Simulation summary

formula  space group  case  theory  result
fergusonite erbium tantalate  No. 15  -  DFT-r2SCAN  polaron-renormalised hole mass 7.5 m_0
Ca5Ge2P  No. 140  -  DFT-r2SCAN  n(Ge 4s) per atom summed over filled states 1.6; mean energy of the filled germanium 4s states measured from the valence band edge -8.02 eV; n(Ge 4p) per atom summed over filled states 4.1; mean energy of the filled germanium 4p states measured from the valence band edge -1.72 eV; n(P 3p) per atom summed over filled states 4.9; mean energy of the filled phosphorus 3p states measured from the valence band edge -2.40 eV
P21212 Pd7Se4(110)/Im-3m Nb(110)  -  -  r2SCAN+rVV10  work of separation per unit area 3.82 J m⁻²; shortest nearest-neighbour distance across the interface 2.59 angstrom; ΔΦ (Pd7Se4 relative to Nb) 0.45 eV
lanthanum yttrium oxide La3YO6  No. 206  nitrogen at the oxygen position (N_O), in the growth that favours it most  r2SCAN with HSE06 band edges  formation energy at the VBM for charge state +1 0.69 eV